DFT results

## cubic YP (100) with a hexagonal V2AlC (0001) overlayer
r2SCAN+rVV10 results
work of separation W_sep: 2.90 J m⁻²
shortest nearest-neighbor distance across the interface: 2.35 Å
contact potential difference Φ(film) − Φ(substrate): 0.922 eV

## P-3m1 HfTe2(0001) on Pm-3m ZrRu(111)
r2SCAN+rVV10 results
work of separation W_sep: 1.85 J m⁻²
shortest nearest-neighbor distance across the interface: 2.64 Å
contact potential difference Φ(film) − Φ(substrate): 0.769 eV

## cubic BaO (100) with a monoclinic HfSe3 (001) overlayer
r2SCAN+rVV10 results
work of separation W_sep: 0.414 J m⁻²
shortest nearest-neighbor distance across the interface: 3.58 Å
interface dipole potential: 1.48 eV

## cubic TiN (100) with a hexagonal Ru (10-10) overlayer
r2SCAN+rVV10 results
work of separation W_sep: 3.06 J m⁻²
shortest nearest-neighbor distance across the interface: 2.10 Å
contact potential difference Φ(film) − Φ(substrate): 1.95 eV

## Im-3 IrP3(110) on F-43m TiPtGe(110)
r2SCAN+rVV10 results
work of separation W_sep: 2.98 J m⁻²
shortest nearest-neighbor distance across the interface: 2.34 Å
interface dipole potential: 0.317 eV

## tetragonal CdAs2 (110) with a tetragonal Ba2ZrO4 (001) overlayer
r2SCAN+rVV10 results
work of separation W_sep: 0.843 J m⁻²
shortest nearest-neighbor distance across the interface: 2.10 Å
interface dipole potential: -1.74 eV

## TiSi2 (001) (Fddd) with a hexagonal SrPd5 (0001) overlayer
r2SCAN+rVV10 results
work of separation W_sep: 4.42 J m⁻²
shortest nearest-neighbor distance across the interface: 2.34 Å
contact potential difference Φ(film) − Φ(substrate): 1.43 eV

## P63/mmc La(0001) on P-3m1 CaMg2Bi2(0001)
r2SCAN+rVV10 results
remark: this method failed a lab check: work of separation
work of separation W_sep: 1.51 J m⁻²